Within PBE, Co$_4$CdCaO$_8$ (F$\bar{4}$3m) (pressurized to 10 GPa) (remark: doubtful) is found to have an orientationally averaged effective hole mass (harmonic average) of 5.451 mₑ.
Within MACE-MPA-0 (machine-learned potential), ordered Zr$_{0.6}$Hf$_{0.4}$O$_2$ (C2/m) is found to have a formation energy of -3.53 eV atom⁻¹.
Within PBEsol+U, ordered Hf$_{0.25}$Zr$_{0.5}$Ti$_{0.25}$Se$_2$ (P$\bar{4}$m2) is found to have a mean atomic volume of 23.0 Å^3/atom.
Within PBE, Ru$_2$RbGe$_2$ (Fddd) (biaxially strained by +2% in the (100) plane) is found to have a ΔE vs. the undeformed cell of 6.075 meV per atom and a mean in-plane stress σ$_∥$ (positive = tensile) of 2.247 GPa.